DFT results

We ran DD-PBE0 on HSE06 geometries on In on Si's site next to Se on Si's site in diamond cubic Si [Fd-3m] (charge 0, spin 1/2, about C3v symmetry, nucleus: Si with 4 Si at 2.35 to 2.36 Å, 3.86 Å from the atom with the most spin, mean of 3 alike) (remark: probably depends on the cell's size; the isotropic part lacks core polarization) and found that its isotropic ²⁹Si hyperfine coupling a is -12.3 MHz and its axial ²⁹Si hyperfine coupling b (A∥ = a + 2b) is -0.67 MHz.
When the complex formed by fluorine at the carbon position and arsenic at the silicon position in 4H-SiC [P63mc] (4H polytype, charge +1, spin 1/2, on the hexagonal site of Si and the quasi-cubic site of C, about C1 symmetry, nucleus: Si with 4 C at 1.88 to 1.90 Å, 2.96 Å from the atom with the most spin) is calculated with r2SCAN on HSE06 geometries (remark: the isotropic part lacks core polarization), the isotropic ²⁹Si hyperfine coupling a is -28.1 MHz and the axial ²⁹Si hyperfine coupling b (A∥ = a + 2b) is -2.09 MHz.
We ran hybrid DFT (HSE06) on manganese at the silicon position in zinc-blende Si0.5Ge0.5 [F-43m] (an ordered alloy, charge 0, spin 3/2, about C3v symmetry, nucleus: Si with 4 Ge at 2.38 to 2.40 Å, 3.92 Å from the atom with the most spin, mean of 3 alike) (remark: may be spin-contaminated; sensitive to the k-mesh; the isotropic part lacks core polarization) and found that its isotropic ²⁹Si hyperfine coupling a is -4.23 MHz and its axial ²⁹Si hyperfine coupling b (A∥ = a + 2b) is -0.31 MHz.
We ran PBEsol on HSE06 geometries on Tc on Si's site in beta-Si3N4 [P63/m] (charge -2, spin 1/2, about C1 symmetry, nucleus: Si with 4 N at 1.64 to 1.77 Å, 2.94 Å from the atom with the most spin) (remark: the isotropic part lacks core polarization) and found that its isotropic ²⁹Si hyperfine coupling a is -17.9 MHz and its axial ²⁹Si hyperfine coupling b (A∥ = a + 2b) is -1.25 MHz.
We ran DD-PBE0 on HSE06 geometries on the complex formed by zirconium at the silicon position and sulfur at the oxygen position in α-quartz SiO2 [P3221] (charge +1, spin 1/2, about C1 symmetry, nucleus: Si with 3 O at 1.60 Å and 1 S at 2.13 Å, 2.13 Å from the atom with the most spin) (remark: the isotropic part lacks core polarization) and found that its isotropic ²⁹Si hyperfine coupling a is 27.5 MHz and its axial ²⁹Si hyperfine coupling b (A∥ = a + 2b) is 0.60 MHz.
We ran hybrid DFT (HSE06) on scandium at the silicon position in sinoite (Si2N2O) (charge 0, spin 1/2, about C1 symmetry, nucleus: Si with 1 O at 1.62 Å and 3 N at 1.71 to 1.75 Å, 1.75 Å from the atom with the most spin) (remark: the isotropic part lacks core polarization) and found that its isotropic ²⁹Si hyperfine coupling a is 27.0 MHz and its axial ²⁹Si hyperfine coupling b (A∥ = a + 2b) is 0.18 MHz.
When the complex formed by aluminum at the silicon position and aluminum at the silicon position in hafnon (HfSiO4) (charge -1, spin 1/2, about Cs symmetry, nucleus: Si with 4 O at 1.62 to 1.63 Å, 3.95 Å from the atom with the most spin) is calculated with PBEsol on HSE06 geometries (remark: this charge is never the stable one; the isotropic part lacks core polarization), the isotropic ²⁹Si hyperfine coupling a is 0.67 MHz and the axial ²⁹Si hyperfine coupling b (A∥ = a + 2b) is -0.13 MHz.
When the complex formed by silicon at the yttrium position and calcium at the yttrium position in C-type Y2O3 (charge -1, spin 1/2, on the Y site with 6 O at a mean 2.28 Å and the Y site with 6 O at a mean 2.28 Å, about C1 symmetry, nucleus: Si with 4 O at 1.66 to 1.70 Å, part of the defect, 3.75 Å from the atom with the most spin) is calculated with PBEsol on HSE06 geometries (remark: this charge is never the stable one; the isotropic part lacks core polarization), the isotropic ²⁹Si hyperfine coupling a is -26.0 MHz and the axial ²⁹Si hyperfine coupling b (A∥ = a + 2b) is -0.62 MHz.